DFT results

Formula & Case & Functional & Remark & Initial-state In 1s core-level binding energy shift relative to the In average in the defect-free film [eV] & Initial-state chemical shift of the In 1s XPS binding energy from the same atom's defect-free value [eV] \\
\hline
InGaZnO4 (amorphous, low density, 5.24 g/cm³) & In atom (bonded to 4 O; 3.94 Å from the defect) at an O vacancy holding two H (charge 0; as two H on metals; the missing O was bonded to 2 Ga and 2 Zn; nearest metals Ga at 1.8 Å, Zn at 2.1 Å, Ga at 2.7 Å, Zn at 2.7 Å and Zn at 3.6 Å) & DFT (r2SCAN) & not checked against measurements; a learned potential made the glass; includes a lasting rearrangement of the glass; with the core hole its sign may differ & -0.05 & -0.39 \\